Formula & Case & Theory & Remark & Thermodynamic energy threshold E_thr at 0 K [eV] \\
\hline
the gas-phase dissociative electron attachment e⁻ + SiCl2(NMe2) → SiCl2⁻ + NMe2 & - & PBE0-D3(BJ)//ωB97X-D3(BJ) & not checked against measurements & 1.02 \\
gas-phase dissociative electron attachment e⁻ + SnH3(SiMe3) → SnH2(SiMe3) + H⁻ & - & B2GP-PLYP-D3(BJ)//ωB97X-D3(BJ) & not checked against measurements & 2.52 \\
I-atom loss on electron ionization of gaseous PtI3 (products: PtI2⁺ + I + 2 e⁻) & - & B2GP-PLYP-D3(BJ)//ωB97X-D3(BJ) & not checked against measurements; includes a large, rough spin-orbit shift & 10.69 \\
gas-phase reaction e + InBr3(CO) → CO⁺ + InBr3 + 2e & - & r2SCAN-D4//ωB97X-D3(BJ) & not checked against measurements & 14.16 \\
the gas-phase dissociative ionization e⁻ + GaMe2(hfac) → GaMe(hfac) + CH3⁺ + 2 e⁻ & hfac: hexafluoroacetylacetonato & PBE0-D3(BJ)//ωB97X-D3(BJ) & not checked against measurements & 12.85 \\
the gas-phase dissociative ionization e⁻ + Ru(CO)3(py) → Ru(CO)2(py)⁺ + CO + 2 e⁻ & py: pyridine & r2SCAN-D4//ωB97X-D3(BJ) & not checked against measurements & 8.31 \\
gas-phase dissociative electron attachment e⁻ + TeH(OMe) → Te(OMe) + H⁻ & - & PBE0-D3(BJ)//ωB97X-D3(BJ) & not checked against measurements & 1.96 \\
gas-phase dissociative electron attachment e⁻ + Ge(OMe) → Ge⁻ + OCH3 & - & r2SCAN-D4//ωB97X-D3(BJ) & not checked against measurements & 2.16 \\
the gas-phase dissociative electron attachment e⁻ + SnCl2(NEtMe) → SnCl(NEtMe) + Cl⁻ & - & B2GP-PLYP-D3(BJ)//ωB97X-D3(BJ) & not checked against measurements & -1.38 \\
O⁻ production by DEA to gas-phase HfOF2 with HfF2 as the neutral fragment & - & PBE0-D3(BJ)//ωB97X-D3(BJ) & not checked against measurements; the spin-orbit correction may lower a closed shell slightly too much & 5.49 \\
gas-phase dissociative ionization e⁻ + Sn(SiMe3)Cl3 → Sn(SiMe3)Cl2 + Cl⁺ + 2 e⁻ & - & PBE0-D3(BJ)//ωB97X-D3(BJ) & not checked against measurements & 16.64 \\
gas-phase dissociative electron attachment e⁻ + WOCl4(OMe2) → WCl4(OMe2) + O⁻ & - & r2SCAN-D4//ωB97X-D3(BJ) & not checked against measurements & 4.80 \\
gas-phase dissociative ionization e⁻ + Ir(OMe) → Ir + OCH3⁺ (rearranged) + 2 e⁻ & - & CCSD(T)//ωB97X-D3(BJ) & not checked against measurements & 10.04 \\
gas-phase ion-pair formation e⁻ + SbEtCl2 → SbCl2⁻ + C2H5⁺ + e⁻ & - & ωB97M-V//ωB97X-D3(BJ) & not checked against measurements; a ground state's spin is unsure & 8.50 \\
the gas-phase dissociative ionization e⁻ + EtC≡CEt → CH3CH2CCCH2CH2 + H⁺ + 2 e⁻ & parent molecule: 3-hexyne & B2GP-PLYP-D3(BJ)//ωB97X-D3(BJ) & this method's mean absolute error is over its lab check's limit & 17.82 \\
gas-phase dissociative electron attachment e⁻ + Si(NEtMe)(OMe)3 → Si(NEtMe)(OMe)2⁻ + OCH3 & - & B2GP-PLYP-D3(BJ)//ωB97X-D3(BJ) & not checked against measurements & 4.06 \\
the gas-phase ion-pair formation e⁻ + HfCpCl3 → HfCpCl2⁺ + Cl⁻ + e⁻ & - & PBE0-D3(BJ)//ωB97X-D3(BJ) & not checked against measurements & 8.21 \\
gas-phase dissociative attachment (e + P(CF3)3 → CF3⁻ + P(CF3)2) & - & B2GP-PLYP-D3(BJ)//ωB97X-D3(BJ) & not checked against measurements & 1.17 \\
gas-phase dissociative ionization e⁻ + IrCp(C4H6) → IrCp⁺ + 1,3-C4H6 + 2 e⁻ & ligand: butadiene & ωB97M-V//ωB97X-D3(BJ) & not checked against measurements & 11.04 \\
gas-phase dissociative ionization e⁻ + MoPhCl5 → MoCl5 + Ph⁺ + 2 e⁻ & - & B2GP-PLYP-D3(BJ)//ωB97X-D3(BJ) & not checked against measurements & 9.34 \\
gas-phase ion-pair formation e⁻ + Fe(C2Me2)(CO)3 → Fe(C2Me2)(CO)2⁻ + CO⁺ + e⁻ & C2Me2: 2-butyne & PBE0-D3(BJ)//ωB97X-D3(BJ) & not checked against measurements; the double hybrid and the other functionals disagree & 13.81 \\
appearance of O⁺ from gaseous PbOF under electron impact (co-products: PbF + 2 e⁻) & - & r2SCAN-D4//ωB97X-D3(BJ) & not checked against measurements & 16.58 \\
the gas-phase dissociative ionization e⁻ + GaFI2 → GaFI + I⁺ + 2 e⁻ & - & PBE0-D3(BJ)//ωB97X-D3(BJ) & not checked against measurements & 13.18 \\
gas-phase dissociative electron attachment e⁻ + PH2(tBu) → PH2 + tBu⁻ & - & ωB97M-V//ωB97X-D3(BJ) & not checked against measurements & 2.92 \\
F⁻ production by DEA to gas-phase (SiF3)2O with SiF3OSiF2 as the neutral fragment & parent molecule: hexafluorodisiloxane & ωB97M-V//ωB97X-D3(BJ) & not checked against measurements & 3.71 \\
Cl⁻ production by DEA to gas-phase AlCl(OSiH3) with Al(OSiH3) as the neutral fragment & - & CCSD(T)//ωB97X-D3(BJ) & not checked against measurements & -0.60 \\
gas-phase dissociative ionization e⁻ + MoO2Cl(NMe2) → MoOCl(NMe2) + O⁺ + 2 e⁻ & - & PBE0-D3(BJ)//ωB97X-D3(BJ) & not checked against measurements; a ground state's spin is unsure & 20.18 \\
gas-phase reaction e + CH2CN → CH2⁺ + CN + 2e & parent molecule: cyanomethyl radical & ωB97M-V//ωB97X-D3(BJ) & not checked against measurements & 16.45 \\
gas-phase dissociative ionization e⁻ + SnHMe3 → SnMe3 + H⁺ + 2 e⁻ & - & PBE0-D3(BJ)//ωB97X-D3(BJ) & not checked against measurements & 16.76 \\
S⁻ production by DEA to gas-phase MoS2 with MoS as the neutral fragment & - & PBE0-D3(BJ)//ωB97X-D3(BJ) & not checked against measurements & 2.45 \\
gas-phase DEA reaction InH2Br + e⁻ → InHBr⁻ + H & - & PBE0-D3(BJ)//ωB97X-D3(BJ) & not checked against measurements & 0.60 \\
the gas-phase dissociative ionization e⁻ + Fe(NO)2 → Fe(NO) + NO⁺ + 2 e⁻ & - & r2SCAN-D4//ωB97X-D3(BJ) & not checked against measurements; a ground state's spin is unsure & 12.41 \\